crystal & space group & system & method & result \\
\hline
YSi & Cmcm, #63 & - & HISS+SOC & theoretical band-gap energy 0.00 eV \\
MgV4O10 & Amm2, #38 & W on the vanadium site (W_V) (9-fold site), on 1 of 12 sublattice sites & r2SCAN & lattice parameter along the a axis 11.25 angstrom; b-axis length 3.639 angstrom; c-axis length 10.10 angstrom; average distance from the dopant site to its nearest neighbor 1.724 angstrom; volume change per atom 2.356 % \\